Simulation summary

Task: estimate the TM result for PdAl [P213].
Answer: density of states within about 0.4 eV of the Fermi level 0.278 states/eV per atom

Task: estimate the GGA-PBEsol result for the (11-20) surface of Na2TaVSe4 [P-6m2] (8.6 Å film) (remark: doubtful).
Answer: largest spin moment on one atom 0.951 μB

Task: estimate the TASK result for Pd replacing Au (Pd_{Au}) in Sc2AuAl3 [R-3m] (1 in 8).
Answer: density of states within about 0.4 eV of the Fermi level 0.592 states/eV per atom

Task: estimate the r²SCAN result for LaCuAlSi2 [I-4m2].
Answer: density of states within about 0.4 eV of the Fermi level 0.389 states/eV per atom

Q: What does r²SCAN give for neutral antisite Se on the Ag sublattice (Se_{Ag}) (next to 3 Ag, 3 Se and 1 Te) in SrAg2SeTe [P3m1] (30-atom cell) (remark: doubtful)?
A: The net spin moment of the cell is 0.155 μB and the largest spin moment on one atom is 0.028 μB.

Q: What does HSE give for a substitutional Ag dopant (Ag_{W}) (14-fold site) in W [Pm-3n] (6.25% Ag)?
A: The density of states within about 0.4 eV of the Fermi level is 0.370 states/eV per atom.

Q: What does HSE give for the (100) surface of ordered NaBr0.2I0.8 [I4/mmm] (9.0 Å film)?
A: The computed smallest direct gap is 4.152 eV.

Task: estimate the GGA-PBEsol result for the neutral Y vacancy (V_{Y}) (next to 3 Te) in Y7Au2Te2 [Imm2] (33-atom cell, from the pure elements).
Answer: defect formation energy 2.25 eV